Simulation summary

At the r2SCAN+rVV10 level, monoclinic (P21/c) HfO2 with Si on 6.25% of the cation sites (clamped to the polar phase's (001) plane at +3% biaxial strain, in its own lowest orientation, one quasi-random Hf30Si2O64 cell) shows a mean Bader charge of Si of 3.29 e, a mean Bader charge of Hf of 2.72 e and a mean Bader charge of O of -1.38 e.